transition-state theory on HSE06-D3(BJ)//r2SCAN+rVV10 predicts that the reaction O-H* + HfCl4 → O-HfCl3* + HCl at a full inhibitor layer of HCOOH (bound by HCOOH + OH* → CHO2* + H2O; 4.1 per nm²), less one molecule per cell, on a-SiO₂ (4.1 OH/nm²) (supercell area 1.45 nm², p_gas = 10 Pa) (remark: not checked against measurements; one patch of a glass that a learned potential made; the slab has a lower form; with estimated vibrations) has a log10(r_net / s⁻¹) per site at 150 °C, competing reactions neglected of 3.8, a log10(r_net / s⁻¹) per site at 250 °C, competing reactions neglected of 3.1 and a log10(r_net / s⁻¹) per site at 350 °C, competing reactions neglected of 2.5.
LAK on r2SCAN geometries predicts that an O atom (bonded to 1 In, 1 Ga and 1 Zn at 1.86 to 2.22 Å) in a-InGaZnO₄ (cooling rate 270 K/ps) (defect-free quenched configuration #7) (remark: such values missed their lab check; a learned potential made the glass) has a C_Q (e²qQ/h) of ¹⁷O of 3.69 MHz.